Crystal  Theory  Remark  Result
one Sc atom on a perfect GaSe monolayer without a substrate  r2SCAN+rVV10  not checked against measurements; a trap on the path costs more to leave  through-plane migration barrier across the sheet from the landing site 0.75 eV
lone Cl atom on free-standing graphene missing two adjacent carbon atoms  rev-vdW-DF2 on r2SCAN+rVV10 geometries  r2SCAN+rVV10 missed the one such barrier measured; bonds of the sheet break open; partly strain, at r2SCAN+rVV10's lattice constant  through-sheet diffusion barrier measured from the landing position 1.88 eV; energy of the penetration transition state with respect to the isolated atom 0.34 eV; saddle-point energy for passage through the sheet, referenced to ½ Cl$_{2}$ 1.76 eV; transition-state energy for passing through, relative to an adatom on the pristine sheet 1.40 eV
one Zn atom on free-standing monolayer 1H-MoTe2 with one Mo vacancy  HSE06+rVV10 on r2SCAN+rVV10 geometries  not checked against measurements; a trap on the path costs more to leave  through-plane migration barrier across the sheet from the landing site 0.37 eV
one Ni adatom on free-standing monolayer h-BN with a four-atom hole (one N and its three neighbours) whose 6 rim atoms each carry one H  r2SCAN+rVV10  not checked against measurements; assumes that the spin changes freely  through-plane migration barrier across the sheet from the landing site 0.56 eV
one Ga atom on suspended single-layer 1H-WS$_{2}$ with two adjacent S2 double vacancies, each an empty column  rev-vdW-DF2 on r2SCAN+rVV10 geometries  not checked against measurements  through-plane migration barrier across the sheet from the landing site 2.27 eV
one Nb atom on a free-standing 1H-MoTe$_{2}$ monolayer with a top-bottom Te vacancy pair at the closest possible separation  rev-vdW-DF2 on r2SCAN+rVV10 geometries  not checked against measurements; leaving the opening costs more  through-plane migration barrier across the sheet from the landing site 0.89 eV
one Mg atom on free-standing monolayer 1T-PtSe2 with one Pt vacancy  HSE06+rVV10 on r2SCAN+rVV10 geometries  not checked against measurements; may not be converged; a trap on the path costs more to leave; from below, a trap on the path costs more to leave; leaving the opening costs more; this method shows no barrier at that structure  crossing barrier from the upper face to the lower face, with the landed adatom as initial state -0.18 eV
one O atom on free-standing graphene with a four-atom hole (one C and its three neighbours) whose 6 rim atoms each carry one H  rev-vdW-DF2 on r2SCAN+rVV10 geometries  r2SCAN+rVV10 missed the one such barrier measured; only between two bound sites, not for getting free; partly strain, at r2SCAN+rVV10's lattice constant  through-sheet diffusion barrier measured from the landing position 2.68 eV
one Pd atom on free-standing single-layer trigonal-prismatic (1H) MoS$_{2}$ with one top-face S vacancy, at 6% biaxial tensile strain  RPBE on r2SCAN+rVV10 geometries  not checked against measurements; from below, a trap on the path costs more to leave  crossing barrier from the upper face to the lower face, with the landed adatom as initial state 2.64 eV; E$_{b}$(bottom→top) through the sheet, referenced to the landing site 0.77 eV
one cesium atom on free-standing monolayer 1H-WS$_{2}$ with a vacancy of one tungsten and three of its sulfur neighbours (cut from the upper face)  HSE06+rVV10 on r2SCAN+rVV10 geometries  not checked against measurements  crossing barrier from the upper face to the lower face, with the landed adatom as initial state 5.12 eV; E$_{b}$(bottom→top) through the sheet, referenced to the landing site 5.10 eV